Calculated properties

Task: estimate the HSE06 hybrid DFT result for Al on Zr's site in monoclinic ZrO2 (space group P21/c) (charge -1).
Answer: Al–O stretching force constant for the 3rd nearest O atom 0.8 eV/Å²